{"compound": "oxygen vacancy (V_O) after addition of H and F, in the interfacial region of amorphous SiO2 on amorphous InGaZnO4 (model 2)", "system": "1.7 Å into the amorphous SiO2 from interface 1", "method": "hybrid DFT (HSE06)", "remark": "one site in one model; shallow levels aren't counted; the defect moves or rebonds away from this site", "stable charge with the Fermi level at the VBM of amorphous InGaZnO4 [e]": 2, "stable charge with the Fermi level at the CBM of amorphous InGaZnO4 [e]": 0.00}
{"compound": "V_O+NH near the interface of amorphous Al2O3 on amorphous InGaZnO4", "system": "0.4 Å into the amorphous Al2O3 from interface 2", "method": "HISS", "remark": "one site in one model; shallow levels aren't counted; the passivant doesn't stay bonded at the defect; includes a wider rearrangement of the stack; a charge that is stable in HSE06 wasn't tried in r2SCAN", "stable charge with the Fermi level at the VBM of amorphous InGaZnO4 [e]": 4, "stable charge with the Fermi level at the CBM of amorphous InGaZnO4 [e]": 0.00}